First-principles data

formula, symmetry, case, method, result, experiment
monoclinic SnGeSi₂O₈, Pm, ε_biax = -1.5% in the (100) plane, r²SCAN, elastic strain energy 6.287 meV/atom; mean in-plane stress (negative in compression) -6.968 GPa, -
monoclinic PdPtCo₂O₄, C2/m, ε_biax = -1.5% in the (100) plane, PET-OMAD-S (machine-learned potential), cell volume per atom 10 Å³ per atom, -
hexagonal Ta₉Co₂S₆, P6̄2m, ε_biax = -0.75% in the (0001) plane, GGA-PBE, cell volume per atom 18 Å³ per atom, -
rhombohedral Cs₆OBr₄, R3̄c, -, GGA-PBEsol, cell volume per atom 41 Å³ per atom, -
Ta, Im-3m, at 2 GPa, GGA-PBE, unit-cell edge length a 3.310 Å; crystal density 16.57 g/cc; mean nearest-neighbour distance 2.867 Å; Ta-site bond length averaged over the 8 nearest neighbours 2.867 Å, "Ta (bcc, Im-3m) at ambient pressure: a = 3.3 Å (298 K); Ta (cubic, Im-3m) at ambient pressure: density = 16.6 g/cm³"
rhombohedral Sn₂SSe, R3̄m, -, GGA-PBEsol, crystal density 5.798 g/cc; mean nearest-neighbour distance 2.902 Å; unit-cell edge length a 4.136 Å; lattice constant c 20.21 Å; Sn-site bond length averaged over the 6 nearest neighbours 2.923 Å, -
tetragonal RbCuTe, P4/nmm, ε_biax = +0.5% in the (001) plane, HSE, calculated band gap 1.2 eV, -
tetragonal Cs₂PbSnI₆, P4/m, -, revPBE+D3(BJ), hole eff. mass (directional harmonic avg.) 0.098 mₑ, -